Computed values

transition-state theory on ωB97M-V//r²SCAN+rVV10 gives the reaction NH2* + PhSH → SPh* + NH3 (PhSH = benzenethiol) on amorphous Si3N4 with 4.3 NH2 and 4.3 NH per nm² (1.16 nm² cell, gas at 10 Pa) (remark: r2SCAN+rVV10 missed its lab check on sticking probabilities; a lower path may exist; its edge-sharing tetrahedra may be unusually reactive; one patch of a glass that a learned potential made; the slab has a lower form) an Arrhenius activation energy E<sub>a</sub> with the adsorbed state as initial state, T = 250 °C of 1.08 eV, a log10 of the rate constant from the adsorbed state in s⁻¹ at 250 °C of 1.7, a log10 of the reverse rate constant in s⁻¹ at 250 °C of 5.9 and a log10 of the reaction probability per impingement at T = 250 °C of -8.3.
transition-state theory on optB88-vdW//r²SCAN+rVV10 gives the reaction Ru(tmm)(CO)3 → Ru(tmm)(CO)2* + CO (Ru(tmm)(CO)3 = tricarbonyl(trimethylenemethane)ruthenium) at a full inhibitor layer of butanoic acid (bound by nPrCOOH + OH* → C4H7O2* + H2O; 0.7 per nm²) on methylated amorphous SiO<sub>2</sub> with 2.8 Si-CH<sub>3</sub>/nm² and 1.4 OH/nm² (model of SiOCH) (cell footprint 1.45 nm², gas pressure set to 10 Pa) (remark: not checked against measurements; an unconfirmed saddle; one patch of a glass that a learned potential made; the slab may have a lower form; with estimated vibrations) an Arrhenius activation energy E<sub>a</sub> with the adsorbed state as initial state, T = 250 °C of 1.64 eV, a log10 of the rate constant from the adsorbed state in s⁻¹ at 250 °C of -2.8, a log10 of the reverse rate constant in s⁻¹ at 250 °C of 9.4 and a log10 of the reaction probability per impingement at T = 250 °C of -14.4.
transition-state theory on optB88-vdW//r²SCAN+rVV10 gives the reaction O-H* + SiMe2(nBu)(NMe2) → O-SiMe2(nBu)* + HNMe2 (SiMe2(nBu)(NMe2) = butyl(dimethylamino)dimethylsilane) on a-Al<sub>2</sub>O<sub>3</sub> with a surface OH coverage of 7.2 per nm² (cell footprint 2.22 nm², gas pressure set to 10 Pa) (remark: r2SCAN+rVV10 missed its lab check on sticking probabilities; a lower path may exist; one patch of a glass that a learned potential made; the slab has a lower form) an Arrhenius activation energy E<sub>a</sub> with the adsorbed state as initial state, T = 250 °C of 1.02 eV, a log10 of the rate constant from the adsorbed state in s⁻¹ at 250 °C of 2.4, a log10 of the reverse rate constant in s⁻¹ at 250 °C of -2.4 and a log10 of the reaction probability per impingement at T = 250 °C of -4.8.
transition-state theory on r²SCAN+rVV10 predicts that the reaction HfCl4 → HfCl3* + Cl* at a full inhibitor layer of 2,2,6,6-tetramethyl-3,5-heptanedione (enol) (bound by Hthd → C11H19O2* + ½ H2; 1.9 per nm²), less one molecule per cell, on clean Ru(0001) (cell footprint 1.57 nm², gas pressure set to 10 Pa) (remark: not checked against measurements; with estimated vibrations) has an Arrhenius activation energy E<sub>a</sub> with the adsorbed state as initial state, T = 250 °C of 0.25 eV, a log₁₀ of the Arrhenius prefactor for the surface reaction starting from the adsorbed state, in s⁻¹, at 250 °C of 13.1, a log10 of the rate constant from the adsorbed state in s⁻¹ at 250 °C of 10.7, a log10 of the reverse rate constant in s⁻¹ at 250 °C of 11.8 and a log10(r<sub>fwd</sub> / s⁻¹) per site at 250 °C, reverse reaction neglected of 4.1.
transition-state theory on rev-vdW-DF2//r²SCAN+rVV10 predicts that the reaction O-H* + HfCp2Me2 → O-Hf(C5H5)2Me* + CH4 (HfCp2Me2 = bis(cyclopentadienyl)dimethylhafnium) on TiN(111), with a full layer of O in the places of the next N, and H on one O in three (0.93 nm² cell, gas at 10 Pa) (remark: this method missed its lab check on sticking probabilities; a higher saddle may lie on the way) has an Arrhenius activation energy E<sub>a</sub> with the adsorbed state as initial state, T = 250 °C of 0.63 eV, a log10 of the rate constant from the adsorbed state in s⁻¹ at 250 °C of 6.9 and a log10 of the reaction probability per impingement at T = 250 °C of -4.1.
transition-state theory on HSE06-D3(BJ)//r²SCAN+rVV10 predicts that the reaction O-H* + Hf(NMe2)4 → O-Hf(NMe2)3* + HNMe2 (Hf(NMe2)4 = tetrakis(dimethylamido)hafnium) at a full inhibitor layer of methanesulfonic acid (bound by MeSO3H + OH* → CH3SO3* + H2O; 4.2 per nm²), less one molecule per cell, on a-HfO<sub>2</sub> with a surface OH coverage of 6.7 per nm² (cell footprint 1.19 nm², gas pressure set to 10 Pa) (remark: not checked against measurements; an unconfirmed saddle; one patch of a glass that a learned potential made; the reference layer relaxed to a lower form; with estimated vibrations) has an Arrhenius activation energy E<sub>a</sub> with the adsorbed state as initial state, T = 250 °C of 0.57 eV, a log10 of the rate constant from the adsorbed state in s⁻¹ at 250 °C of 2.4, a log10 of the reverse rate constant in s⁻¹ at 250 °C of 12.9 and a log10 of the reaction probability per impingement at T = 250 °C of -7.9.
transition-state theory on optB88-vdW//r²SCAN+rVV10 predicts that the reaction HfI4 → HfI3* + I* at a full inhibitor layer of trimethoxy(propyl)silane (bound by Si(nPr)(OMe)3 → SiC5H13O2* + CH2O* + ½ H2; 2.0 per nm²), less one molecule per cell, on clean W(110) (cell footprint 1.48 nm², gas pressure set to 10 Pa) (remark: not checked against measurements; its electronic state is in doubt; the reference layer relaxed to a lower form; with estimated vibrations) has an Arrhenius activation energy E<sub>a</sub> with the adsorbed state as initial state, T = 250 °C of 0.30 eV, a log10 of the rate constant from the adsorbed state in s⁻¹ at 250 °C of 10.2, a log10 of the reverse rate constant in s⁻¹ at 250 °C of 12.5 and a log10(r<sub>fwd</sub> / s⁻¹) per site at 250 °C, reverse reaction neglected of 3.9.